| formula | case | method | remark | result |
|---|---|---|---|---|
| solid Zr(C20H29)(C7H7) (C20H29 has SMILES c1c(C2CCCC2)c[c-](C2CCCC2)c1C1CCCC1, C7H7 has SMILES C1=CC=C[CH-]C=C1) | molecular crystal, space group Pna21, 8 formula units per primitive cell, an ordered model of a disordered crystal | rev-vdW-DF2 | this method missed its lab check on differences between like compounds; this functional's sublimation energies depend on the pseudopotentials | static sublimation energy (no vibrations) 170.3 kJ/mol; sublimation enthalpy at 298 K (estimated as the static energy minus 2RT) 165.3 kJ/mol; energy to separate the crystal into unrelaxed molecules 178.4 kJ/mol; energy change of a free molecule on relaxing from its shape in the crystal -8.1 kJ/mol |
| solid Co(C15H23Si2)(cod) (C15H23Si2 has SMILES C[Si](C)(C)c1cc([Si](C)(C)C)[c-]2ccccc12) | P21/c molecular crystal with 4 formula units in the primitive unit cell | rev-vdW-DF2 | this method missed its lab check on differences between like compounds; this functional's sublimation energies depend on the pseudopotentials | static sublimation energy (no vibrations) 137.8 kJ/mol; sublimation enthalpy at 298 K (estimated as the static energy minus 2RT) 132.8 kJ/mol; energy to separate the crystal into unrelaxed molecules 143.8 kJ/mol; energy change of a free molecule on relaxing from its shape in the crystal -6.0 kJ/mol |
| sublimation 1/2 Al2(CH2SiMe3)4(OiPr)2(s) → AlC11H29OSi2(g) (CH2SiMe3 has SMILES C[Si](C)(C)[CH2-]) | molecular crystal, space group P-1, Z = 2 in the primitive cell, hypothetical structure based on the In analogue | PBE0-D4//rev-vdW-DF2 | the same calculation in rev-vdW-DF2 missed its lab check on differences between like compounds | static sublimation energy (no vibrations) 189.9 kJ/mol; sublimation enthalpy at 298 K (estimated as the static energy minus 2RT) 184.9 kJ/mol |
| solid Dy(C5Me5)2(C5HMe4) (C5HMe4 has SMILES Cc1c(C)c(C)[cH-]c1C) | P-1 molecular crystal with 4 formula units in the primitive unit cell | r²SCAN-D4//rev-vdW-DF2 | the same calculation in rev-vdW-DF2 missed its lab check on differences between like compounds | static sublimation energy (no vibrations) 139.5 kJ/mol; sublimation enthalpy at 298 K (estimated as the static energy minus 2RT) 134.6 kJ/mol; D4 dispersion part of the static sublimation energy 96.3 kJ/mol |
| solid Rh(C10H16)(C5Me5) (C10H16 has SMILES CC1=C(C)C(C)C(C)=C1C) | molecular crystal of Pbca symmetry, primitive cell containing 8 formula units | rev-vdW-DF2 | this method missed its lab check on differences between like compounds; this functional's sublimation energies depend on the pseudopotentials | static sublimation energy (no vibrations) 107.1 kJ/mol; sublimation enthalpy at 298 K (estimated as the static energy minus 2RT) 102.1 kJ/mol; energy to separate the crystal into unrelaxed molecules 110.0 kJ/mol; energy change of a free molecule on relaxing from its shape in the crystal -3.0 kJ/mol |
| sublimation In2(C7H16NO2)2(Me)4(s) → In2(C7H16NO2)2(Me)4(g) (C7H16NO2 has SMILES COCCNCC(C)(C)[O-]) | molecular crystal, space group P-1, Z = 2 in the primitive cell, hypothetical structure based on the Al analogue | rev-vdW-DF2 | this method missed its lab check on differences between like compounds; this functional's sublimation energies depend on the pseudopotentials | static sublimation energy (no vibrations) 151.4 kJ/mol; sublimation enthalpy at 298 K (estimated as the static energy minus 2RT) 146.4 kJ/mol; energy to separate the crystal into unrelaxed molecules 158.5 kJ/mol; energy change of a free molecule on relaxing from its shape in the crystal -7.1 kJ/mol |
| sublimation Ti2(C8H14NO2)2(OiPr)6(s) → Ti2(C8H14NO2)2(OiPr)6(g) (C8H14NO2 has SMILES COCCN=C(C)C=C(C)[O-]) | molecular lattice, sp. gr. P-1, primitive-cell Z = 1, hypothetical packing borrowed from the Zr congener | r²SCAN+rVV10//rev-vdW-DF2 | the same calculation in rev-vdW-DF2 missed its lab check on differences between like compounds | static sublimation energy (no vibrations) 199.8 kJ/mol; sublimation enthalpy at 298 K 197.6 kJ/mol |
| solid Hf(hmds)2(NMe2)Cl | molecular crystal, space group P21/c, 8 formula units per primitive cell, hypothetical packing copied from the Zr analogue | r²SCAN+rVV10//rev-vdW-DF2 | the same calculation in rev-vdW-DF2 missed its lab check on differences between like compounds | static sublimation energy (no vibrations) 131.8 kJ/mol; sublimation enthalpy at 298 K (estimated as the static energy minus 2RT) 126.9 kJ/mol |